Calculated properties

* triclinic C16H26FeSe2Si2 in P-1, no. 2: r2SCAN+rVV10 shifted to the HSE06 gap threshold energy for direct absorption of 1 per micrometer 5.59 eV, calculated absorption onset energy minus bandgap 0.68 eV, threshold energy for direct absorption of 10 per micrometer 6.24 eV, α at 589 nm (direct transitions only) 0.00 per μm, ideal solar conversion efficiency of a 0.5 micron thick PV cell without phonon-assisted absorption 0.0 %